Task: estimate the r2SCAN+rVV10 result for triclinic Ru2MgO8 [P1].
Answer: ruthenium 4d occupation number per atom 5.2, centroid of the occupied Ru 4d PDOS (E_VBM = 0) -6.75 eV, oxygen 2p occupation number per atom 4.7 and centroid of the occupied O 2p PDOS (E_VBM = 0) -4.07 eV

Q: What does r2SCAN give for KBiO3 [Pn-3]?
A: The oxygen 2p occupation number per atom is 5.0 and the centroid of the occupied O 2p PDOS (E_VBM = 0) is -1.47 eV.

Task: estimate the r2SCAN result for tetragonal ZnPtNiSc [I-4m2].
Answer: scandium 3d occupation number per atom 2.1, DOS-weighted average of E − EF over occupied Sc 3d states -2.81 eV, nickel 3d occupation number per atom 8.9, DOS-weighted average of E − EF over occupied Ni 3d states -1.83 eV, platinum 5d occupation number per atom 9.1 and DOS-weighted average of E − EF over occupied Pt 5d states -3.92 eV

Task: estimate the r2SCAN+rVV10 result for orthorhombic VRb3Te2Se2 [Fmm2].
Answer: rubidium 4p occupation number per atom 6.0, centroid of the occupied Rb 4p PDOS (E_VBM = 0) -10.78 eV, vanadium 3d occupation number per atom 3.7, centroid of the occupied V 3d PDOS (E_VBM = 0) -1.87 eV, tellurium 5s occupation number per atom 1.8 and centroid of the occupied Te 5s PDOS (E_VBM = 0) -9.68 eV

Task: estimate the r2SCAN result for orthorhombic Sn3AuBa2 [Fmmm].
Answer: barium 5p occupation number per atom 6.0, DOS-weighted average of E − EF over occupied Ba 5p states -14.01 eV, gold 5d occupation number per atom 9.7, DOS-weighted average of E − EF over occupied Au 5d states -4.70 eV, tin 5s occupation number per atom 1.5 and DOS-weighted average of E − EF over occupied Sn 5s states -7.51 eV

Q: What does r2SCAN give for orthorhombic Ag5PtSr6 [Cmmm]?
A: The platinum 5d occupation number per atom is 9.5, the DOS-weighted average of E − EF over occupied Pt 5d states is -2.67 eV, the silver 4d occupation number per atom is 9.9 and the DOS-weighted average of E − EF over occupied Ag 4d states is -5.01 eV.

Q: What does r2SCAN give for tetragonal Zn4OF6 [P42/nmc]?
A: The zinc 3d occupation number per atom is 9.9, the centroid of the occupied Zn 3d PDOS (E_VBM = 0) is -3.54 eV, the oxygen 2p occupation number per atom is 5.4, the centroid of the occupied O 2p PDOS (E_VBM = 0) is -2.27 eV, the fluorine 2p occupation number per atom is 5.8 and the centroid of the occupied F 2p PDOS (E_VBM = 0) is -3.12 eV.

Q: What does r2SCAN+rVV10 give for triclinic Zr2Te4O11Cl2 [P-1]?
A: The chlorine 3p occupation number per atom is 5.6, the centroid of the occupied Cl 3p PDOS (E_VBM = 0) is -1.17 eV, the oxygen 2p occupation number per atom is 5.0 and the centroid of the occupied O 2p PDOS (E_VBM = 0) is -2.66 eV.

Task: estimate the r2SCAN+rVV10 result for triclinic C26H22N4O4 [P-1].
Answer: nitrogen 2p occupation number per atom 3.4 and centroid of the occupied N 2p PDOS (E_VBM = 0) -3.97 eV

Q: What does r2SCAN give for TiNi14Si [P4/mmm]?
A: The titanium 3d occupation number per atom is 3.0, the DOS-weighted average of E − EF over occupied Ti 3d states is -2.88 eV, the nickel 3d occupation number per atom is 8.8, the DOS-weighted average of E − EF over occupied Ni 3d states is -2.29 eV, the silicon 3p occupation number per atom is 3.2 and the DOS-weighted average of E − EF over occupied Si 3p states is -5.12 eV.

Task: estimate the r2SCAN result for Cs4(HSeO4)2(H3AsO4)(SeO4) [P21].
Answer: cesium 5p occupation number per atom 6.0, centroid of the occupied Cs 5p PDOS (E_VBM = 0) -5.48 eV, hydrogen 1s occupation number per atom 0.4, centroid of the occupied H 1s PDOS (E_VBM = 0) -6.97 eV, arsenic 4s occupation number per atom 0.6 and centroid of the occupied As 4s PDOS (E_VBM = 0) -9.36 eV

Q: What does r2SCAN+rVV10 give for tetragonal Sn2InBiTe4 [I-4m2]?
A: The tellurium 5p occupation number per atom is 4.3 and the DOS-weighted average of E − EF over occupied Te 5p states is -3.16 eV.

Task: estimate the r2SCAN result for tetragonal lanthanum orthoniobate (LaNbO4) [I41/amd].
Answer: oxygen 2p occupation number per atom 4.8 and centroid of the occupied O 2p PDOS (E_VBM = 0) -1.43 eV

Q: What does r2SCAN+rVV10 give for Ag2Ga2TeSe3 [C2]?
A: The silver 4d occupation number per atom is 9.9, the centroid of the occupied Ag 4d PDOS (E_VBM = 0) is -3.47 eV, the gallium 4s occupation number per atom is 1.1, the centroid of the occupied Ga 4s PDOS (E_VBM = 0) is -7.49 eV, the gallium 4p occupation number per atom is 1.8 and the tellurium 5s occupation number per atom is 1.7.

Task: estimate the r2SCAN+rVV10 result for triclinic GaSe2 [P1].
Answer: gallium 4s occupation number per atom 1.1, centroid of the occupied Ga 4s PDOS (E_VBM = 0) -6.92 eV, gallium 4p occupation number per atom 1.7, selenium 4p occupation number per atom 4.3 and centroid of the occupied Se 4p PDOS (E_VBM = 0) -2.74 eV

Q: What does r2SCAN give for tetragonal Al2Ag2La [P4/nmm]?
A: The aluminum 3p occupation number per atom is 2.4 and the DOS-weighted average of E − EF over occupied Al 3p states is -2.34 eV.

Task: estimate the r2SCAN+rVV10 result for tetragonal C14H6CoKN2O8 [I41/a].
Answer: oxygen 2p occupation number per atom 4.7, centroid of the occupied O 2p PDOS (E_VBM = 0) -3.34 eV, nitrogen 2p occupation number per atom 3.4, centroid of the occupied N 2p PDOS (E_VBM = 0) -5.49 eV, hydrogen 1s occupation number per atom 0.7 and centroid of the occupied H 1s PDOS (E_VBM = 0) -6.09 eV

Task: estimate the r2SCAN result for tetragonal Ga2BiS4 [P4/nnc].
Answer: bismuth 6s occupation number per atom 1.9, centroid of the occupied Bi 6s PDOS (E_VBM = 0) -9.51 eV, bismuth 6p occupation number per atom 2.4, gallium 4s occupation number per atom 0.9, centroid of the occupied Ga 4s PDOS (E_VBM = 0) -7.10 eV and gallium 4p occupation number per atom 1.6

Q: What does r2SCAN give for monoclinic GaAu3La3 [C2/m]?
A: The lanthanum 5d occupation number per atom is 2.2, the DOS-weighted average of E − EF over occupied La 5d states is -2.18 eV, the lanthanum 4f occupation number per atom is 0.2, the DOS-weighted average of E − EF over occupied La 4f states is -1.97 eV, the gold 5d occupation number per atom is 9.5 and the DOS-weighted average of E − EF over occupied Au 5d states is -4.97 eV.

Q: What does r2SCAN give for orthorhombic SnZn5Ni6 [Cmmm]?
A: The tin 5p occupation number per atom is 3.4 and the DOS-weighted average of E − EF over occupied Sn 5p states is -4.62 eV.

Task: estimate the r2SCAN+U result for trigonal MoUCrO6 [P-31c].
Answer: molybdenum 4d occupation number per atom 4.0, centroid of the occupied Mo 4d PDOS (E_VBM = 0) -2.77 eV, oxygen 2p occupation number per atom 4.7 and centroid of the occupied O 2p PDOS (E_VBM = 0) -3.80 eV

Task: estimate the r2SCAN result for hexagonal MnTi6Se2 [P-62m].
Answer: titanium 3d occupation number per atom 3.0, DOS-weighted average of E − EF over occupied Ti 3d states -1.63 eV, manganese 3d occupation number per atom 5.9, DOS-weighted average of E − EF over occupied Mn 3d states -2.23 eV, selenium 4p occupation number per atom 4.5 and DOS-weighted average of E − EF over occupied Se 4p states -5.88 eV

Task: estimate the r2SCAN+rVV10 result for (NH4)2ReF6 [P-3m1].
Answer: fluorine 2p occupation number per atom 5.6 and centroid of the occupied F 2p PDOS (E_VBM = 0) -5.03 eV

Q: What does r2SCAN+rVV10 give for monoclinic UTlK2Se4 [P2/m]?
A: The potassium 3p occupation number per atom is 6.0, the centroid of the occupied K 3p PDOS (E_VBM = 0) is -13.82 eV, the thallium 6s occupation number per atom is 1.9, the centroid of the occupied Tl 6s PDOS (E_VBM = 0) is -4.01 eV, the thallium 6p occupation number per atom is 1.1 and the uranium 6d occupation number per atom is 2.6.

Task: estimate the r2SCAN result for trigonal Pt2PdLaSi2 [P-3m1].
Answer: platinum 5d occupation number per atom 8.9, DOS-weighted average of E − EF over occupied Pt 5d states -4.43 eV, silicon 3p occupation number per atom 2.8 and DOS-weighted average of E − EF over occupied Si 3p states -4.34 eV

Task: estimate the r2SCAN result for monoclinic Zn2Pd [C2/c].
Answer: palladium 4d occupation number per atom 9.6, DOS-weighted average of E − EF over occupied Pd 4d states -3.56 eV, zinc 3d occupation number per atom 10 and DOS-weighted average of E − EF over occupied Zn 3d states -7.76 eV

Task: estimate the r2SCAN result for tetragonal cadmium germanium nitride (CdGeN2) [I-42d].
Answer: nitrogen 2p occupation number per atom 4.5 and centroid of the occupied N 2p PDOS (E_VBM = 0) -2.68 eV

Task: estimate the r2SCAN result for FeP3 [P-1].
Answer: iron 3d occupation number per atom 7.1, centroid of the occupied Fe 3d PDOS (E_VBM = 0) -1.73 eV, phosphorus 3p occupation number per atom 3.4 and centroid of the occupied P 3p PDOS (E_VBM = 0) -4.47 eV

Q: What does r2SCAN+rVV10 give for orthorhombic Y5Ge2Bi2 [Cmce]?
A: The bismuth 6s occupation number per atom is 1.6, the DOS-weighted average of E − EF over occupied Bi 6s states is -11.35 eV, the bismuth 6p occupation number per atom is 3.8 and the DOS-weighted average of E − EF over occupied Bi 6p states is -2.84 eV.

Task: estimate the r2SCAN result for tetragonal SnGa5Ti4 [P4/m].
Answer: titanium 3d occupation number per atom 3.0, DOS-weighted average of E − EF over occupied Ti 3d states -1.59 eV, gallium 4s occupation number per atom 1.1, DOS-weighted average of E − EF over occupied Ga 4s states -6.71 eV, gallium 4p occupation number per atom 2.2 and DOS-weighted average of E − EF over occupied Ga 4p states -3.67 eV

Q: What does r2SCAN+rVV10 give for triclinic C17H8F3N5 [P-1]?
A: The fluorine 2p occupation number per atom is 5.1 and the centroid of the occupied F 2p PDOS (E_VBM = 0) is -6.65 eV.

Task: estimate the r2SCAN result for LaAm3N4 [Cmmm].
Answer: americium 5f occupation number per atom 6.3, DOS-weighted average of E − EF over occupied Am 5f states -0.78 eV, nitrogen 2p occupation number per atom 3.9 and DOS-weighted average of E − EF over occupied N 2p states -2.54 eV